First-principles data

Formula	Symmetry	Case	Method	Remark	ΔE$_{sub}$ [eV]
laitakarite (Bi$_{4}$Se$_{3}$)	R$\bar{3}$m, No. 166	Na incorporated on the Bi sublattice (Na$_{Bi}$) (6-fold site), 1 in 16	SCAN+rVV10	-	-1.51
CuGa$_{5}$	I4/mcm, No. 140	Ni incorporated on the Cu sublattice (Ni$_{Cu}$), 1 in 4	DFT (LDA)	doubtful: it includes the strain energy of another functional's geometry	-1.14
PtTa$_{2}$S$_{6}$	C2/m, No. 12	Se incorporated on the S sublattice (Se$_{S}$) (site 2 of 3), 1 in 18	MACE-MPA-0 (machine-learned potential)	doubtful: it includes the strain energy of another functional's geometry	0.23
ordered In$_{0.875}$Al$_{0.125}$As$_{0.375}$Sb$_{0.625}$	P3m1, No. 156	Sn incorporated on the Al sublattice (Sn$_{Al}$), 1 in 4	SOGGA	doubtful: it includes the strain energy of another functional's geometry	0.40
Zr$_{5}$Si$_{3}$	Fmmm, No. 69	Al incorporated on the Si sublattice (Al$_{Si}$) (9-fold site), 1 in 12	DFT-PBEsol	-	1.57
Mg2SiO4	Cmc21	Cr substituting for Si, 1 in 6	r²SCAN+rVV10	-	2.25
CoNi$_{2}$Al$_{4}$	R$\bar{3}$m, No. 166	Cu incorporated on the Ni sublattice (Cu$_{Ni}$), 1 in 8	DFT-PBEsol	-	0.96
Ta$_{2}$Se	P4/nmm, No. 129	Fe incorporated on the Ta sublattice (Fe$_{Ta}$) (14-fold site), 1 in 16	rVV10	-	1.00
SnSSe	F$\bar{4}$3m, No. 216	Cl incorporated on the S sublattice (Cl$_{S}$), 1 in 16	DFT (LDA)	doubtful	-1.11
Cu$_{3}$SbSe$_{4}$	P$\bar{4}$3m, No. 215	I incorporated on the Se sublattice (I$_{Se}$), 1 in 16	r²SCAN+SOC	doubtful: it includes the strain energy of another functional's geometry	0.32
Sr$_{2}$Pt$_{6}$BSb	R$\bar{3}$m, No. 166	Al incorporated on the B sublattice (Al$_{B}$), 1 in 4	BEEF-vdW	doubtful: it includes the strain energy of another functional's geometry	0.50
Ba$_{2}$GeSe$_{4}$	P2$_{1}$/m, No. 11	Te incorporated on the Se sublattice (Te$_{Se}$) (site 2 of 3), 1 in 16	r²SCAN+D3(BJ)	doubtful: it includes the strain energy of another functional's geometry	0.59
Nb$_{5}$Si$_{3}$	Fmmm, No. 69	Cr incorporated on the Nb sublattice (Cr$_{Nb}$) (4-fold site), 1 in 20	DFT-r2SCAN	-	0.84
Zr5Ga4	P63/mcm	Ge substituting for Ga (8-fold site), 1 in 16	r²SCAN+SOC	-	-0.53
ordered Cd$_{0.25}$Hg$_{0.75}$Se$_{0.75}$Te$_{0.25}$	R3m, No. 160	Bi incorporated on the Hg sublattice (Bi$_{Hg}$), 1 in 12	DFT-r2SCAN	doubtful	0.76
Sr2HgO2Br2	C2/m	In substituting for Hg, 1 in 4	DFT (LDA)	doubtful: it includes the strain energy of another functional's geometry	0.42